DFT results

MoReV2 (211) surface (No. 225) by DFT-r2SCAN → γ_surf 3.48 J m⁻²
Nb2CAs MAX phase (P63/mmc), (10-10) surface, slab: large by the study of adsorption in BEEF-vdW (on RPBE's structures) → BEEF-vdW ensemble uncertainty in the H adsorption energy 0.15 eV
InPtSc (No. 189) by r²SCAN+rVV10 → mean surface energy of the equilibrium morphology 1.57 J m⁻², Wulff area ratio A_{hkl}/A_total for the dominant form 41 %, flatness of the equilibrium crystal shape 1.16, elongation of the crystal's equilibrium form 1, sphericity (Wulff construction) 0.97, formation energy of a 5-nanometer particle -0.789 eV per atom
CaCd2Zn (No. 63) by DFT-r2SCAN → mean formation energy of a set of vacancies 0.77 eV
Zn3O(SO4)2 (P21/m) by DFT-r2SCAN → elongation of the crystal's equilibrium form 1, flatness of the equilibrium crystal shape 1.23, Wulff area ratio A_{hkl}/A_total for the dominant form 24 %, mean surface energy of the equilibrium morphology 0.59 J m⁻², formation energy of a 5-nanometer particle -1.510 eV per atom
LaRh2Ge2 (I4/mmm), (001) surface by RPBE → RPBE adsorption energy of O -0.65 eV, ΔE_OH* (RPBE) -1.23 eV, RPBE ΔΔE_ads (O − OH) 0.58 eV
AlCsS3 (No. 14) by r²SCAN+rVV10 → net spin moment 0.00 μB/atom
Mo3Si4Y2 (110) surface (No. 14) by DFT-r2SCAN → γ_surf 1.97 J m⁻²
Cu4Mg9Y11 (No. 65) by DFT-r2SCAN → G 22 GPa, Young's modulus (Y) 58 GPa
perovskite O3TiY (100) surface by DFT-r2SCAN → E_vac − E_VBM 3.23 eV
Ba3La2Nb2O15Ti2 (No. 150), treated as non-magnetic by DFT-r2SCAN → density ρ 6.22 g/cm³, E_coh 6.67 eV per atom
AlLa3Se6 (No. 36) by DFT-HSE06 → net spin moment 0.00 μB/atom
AuCu7 (No. 225) by DFT-r2SCAN → density ρ 10.85 g/cm³, energy relative to competing phases 24 meV atom⁻¹, E_coh 3.82 eV per atom, N(EF) 0.28 per eV per atom
AlCdCuTe3 (110) surface (No. 122) by r²SCAN+rVV10 → γ_surf 0.46 J m⁻²
Ba5Pt3 (No. 12) by DFT-r2SCAN → average volume per atom 35.3 A^3/atom
Ge2Pt3 (111) surface (No. 63) by DFT-PBEsol → γ_surf 1.31 J m⁻²
B2CCaRu2 (No. 139) by DFT-r2SCAN → density ρ 6.07 g/cm³, E_coh 5.94 eV per atom, N(EF) 0.586 per eV per atom
RuTa2V3 (No. 166) by r²SCAN+rVV10 → G 97 GPa, Young's modulus (Y) 256 GPa
W2OsAl2 (I4/mmm), (001) surface, slab: large by RPBE → RPBE adsorption energy of H -0.76 eV, ΔE_OH* (RPBE) -1.658 eV, RPBE ΔΔE_ads (H − OH) 0.90 eV
RbTaI6 (R-3) by r²SCAN+rVV10 → net spin moment 0.00 μB/atom
ordered InAs0.75P0.25 (No. 25), P-site C by a hydrogen-like model (on r²SCAN+rVV10's band mass) (remark: a hydrogen-like estimate) → acceptor ionisation energy (EA − EV) 0.02 eV, depth of the defect's deepest level from the nearer band edge 0.02 eV
Rh2Bi3 (P63/mmc), (0001) surface by DFT-r2SCAN → γ_surf 0.48 J m⁻²
Sr2Ca2In2N (I41/amd), (101) surface by DFT-r2SCAN → γ_surf 0.68 J m⁻²
molybdenum sulfide selenide (No. 62) by r²SCAN+D4 → bulk elastic modulus 49 GPa